Calculated properties

[r²SCAN+rVV10 on r²SCAN geometries] initially clean Cu(110) surface with Cl at a coverage of 5.6 × 10¹⁴ cm⁻², recoil ejection of Cl from the surface, Cl recoil perpendicular to and away from the surface, outermost site, 2 Cl–Cu surface bonds, cell area 0.72 nm², 0 K (remark: the same calculation in r2SCAN missed its lab check on differences between elements' cohesive energies): single-point removal energy of neutral Cl with no geometry optimization = 3.83 eV
[HSE06 on r²SCAN geometries] reconstructed bare monoclinic HfO2(001) with 2.8 nm⁻² of O sites then each taken by 2 F, recoil ejection of HfF3 from the surface, collective kick of the HfF3 unit (shared ligands in) along the surface normal, outward, 4 Hf–O and 3 F–Hf bonds to the surface, Hf at −1.60 Å relative to the highest atom, 1.06 nm² cell, 0 K (remark: not checked against measurements): frozen-fragment dissociation energy for loss of neutral HfF3 = 16.13 eV
[RPBE on r²SCAN geometries] initially bare Mo(110), then modified (added Br: 1.2 per nm²), recoil ejection of MoBr from the surface, kick along the outward normal to the group MoBr as a whole with ligands that it shared with its neighbours, which has 10 Mo-Mo and 2 Br-Mo bonds to the surface and whose Mo lies 2.09 Å below the highest atom, 0.84 nm² cell at 0 K (remark: the same calculation in r2SCAN missed its lab check on differences between elements' cohesive energies): frozen-fragment dissociation energy for loss of neutral MoBr = 7.53 eV
[HSE06 on r²SCAN geometries] 2×1 reconstructed Si0.5Ge0.5(100) surface, each dimer atom bearing one H, with O added at a density of 6.5 per square nanometre, recoil ejection of O from the surface, O pushed directly away from the surface along its normal, 1 O-Ge and 1 O-Si bonds holding it, 1.23 Å beneath the uppermost atom, 1.22 nm² cell at 0 K (remark: not checked against measurements): single-point removal energy of neutral O with no geometry optimization = 7.75 eV
[RPBE on r²SCAN geometries] Si(111), with one H on each top Si atom, then modified (H replaced by Br: 0.9 per nm²), recoil ejection of SiBr from the surface, kick along the outward normal to the group SiBr as a whole, which has 3 Si-Si bonds to the surface and whose Si lies 2.26 Å below the highest atom, 1.15 nm² cell at 0 K (remark: the same calculation in r2SCAN missed its lab check on differences between elements' cohesive energies): frozen-fragment dissociation energy for loss of neutral SiBr = 5.34 eV
[r²SCAN+rVV10 on r²SCAN geometries] initially bare TiN(100), then modified (added O: 16.8 per nm²), recoil ejection of O from the surface, kick along the outward normal to the O atom, which has 2 O-Ti bonds to the surface and lies 3.24 Å below the highest atom, 0.71 nm² cell at 0 K (remark: not checked against measurements): single-point removal energy of neutral O with no geometry optimization = 8.74 eV
[PBEsol on r²SCAN geometries] bare buckled-dimer Ge(100)-p(2×2) + O (1.6 nm⁻²), recoil ejection of O from the surface, O recoil perpendicular to and away from the surface, site 0.10 Å below the outermost atom, 2 O–Ge surface bonds, cell area 1.28 nm², 0 K (remark: the same calculation in r2SCAN missed its lab check on differences between elements' cohesive energies): single-point removal energy of neutral O with no geometry optimization = 6.53 eV